Relaxed structures from a DFT study of the reaction AlCl* → Al* + Cl* on Al/Rh-terminated RhAl(110) precovered with 4.9 AlCl per nm²

They can include metastable forms and reference structures, such as a clean host or a free molecule. Learned potentials proposed many of the starting structures, and made any amorphous part.

A slab (Al37Cl5Rh32), relaxed in rev-vdW-DF2 with the first 32 atoms held:
74
Lattice="10.3569 0 0 -3.4523 9.7646 0 0 0 22.5" pbc="T T F"
Rh 0.863 1.221 6
Al 3.452 1.221 6
Rh 6.042 1.221 6
Al 8.631 1.221 6
Al 0 3.662 6
Rh 2.589 3.662 6
Al 5.178 3.662 6
Rh 7.768 3.662 6
Rh -0.863 6.103 6
Al 1.726 6.103 6
Rh 4.315 6.103 6
Al 6.905 6.103 6
Al -1.726 8.544 6
Rh 0.863 8.544 6
Al 3.452 8.544 6
Rh 6.042 8.544 6
Al 0 0 8.114
Rh 2.589 0 8.114
Al 5.178 0 8.114
Rh 7.768 0 8.114
Rh -0.863 2.441 8.114
Al 1.726 2.441 8.114
Rh 4.315 2.441 8.114
Al 6.905 2.441 8.114
Al -1.726 4.882 8.114
Rh 0.863 4.882 8.114
Al 3.452 4.882 8.114
Rh 6.042 4.882 8.114
Rh -2.589 7.324 8.114
Al 0 7.324 8.114
Rh 2.589 7.324 8.114
Al 5.179 7.324 8.114
Rh 0.859 1.228 10.243
Al 3.455 1.218 10.233
Rh 6.038 1.222 10.199
Al 8.623 1.225 10.225
Rh 7.809 3.638 10.225
Rh 2.565 3.678 10.227
Al 5.193 3.686 10.236
Rh -0.846 6.083 10.227
Al 1.731 6.098 10.228
Rh 4.298 6.114 10.19
Al 6.883 6.086 10.234
Al -1.728 8.543 10.23
Al 3.461 8.539 10.213
Rh 6.043 8.541 10.194
Rh 0.848 8.56 10.218
Al -0.006 3.667 10.256
Rh 7.79 0.025 12.282
Al 1.736 2.441 12.32
Rh 4.289 2.397 12.297
Rh 6.036 4.907 12.259
Al -0.004 7.334 12.303
Rh 2.592 7.28 12.291
Rh -2.583 7.359 12.299
Al 6.884 9.757 12.312
Al 6.813 2.491 12.386
Al 3.528 4.838 12.415
Al 8.552 4.944 12.431
Al 1.807 9.714 12.388
Rh 9.468 2.453 12.49
Rh 0.86 4.887 12.479
Al 5.184 7.331 12.509
Rh -0.857 9.763 12.476
Al 8.426 1.061 14.312
Al 3.613 1.335 14.316
Al 1.805 6.332 14.306
Al -1.869 8.417 14.306
Al 0.052 3.623 14.379
Cl 1.605 6.849 16.329
Cl 8.051 0.933 16.367
Cl 3.877 1.371 16.391
Cl 0.421 3.382 16.427
Cl -2.236 8.455 16.368
